First-principles data

According to transition-state theory on optB88-vdW//r²SCAN+rVV10, the reaction Ru(EtCp)2 → C14H17Ru* + H* (by C-H scission, on the surface's metal atoms; Ru(EtCp)2 = bis(ethylcyclopentadienyl)ruthenium) on W(110) surface covered by half a monolayer of oxygen on triply coordinated sites in a (2×1) pattern (1.13 nm² slab cell, gas phase at 10 Pa) (remark: r2SCAN+rVV10 missed its lab check on sticking probabilities) has an Arrhenius activation energy for reaction from the adsorbed state (250 °C) of 0.55 eV, a log10[k(250 °C)/s⁻¹] for the adsorbed precursor state reacting of 7.1, a common logarithm of the rate coefficient for the reverse process (per second) at 250 °C of 5.1 and a log10 of the fraction of impinging molecules that react at 250 °C of -0.7.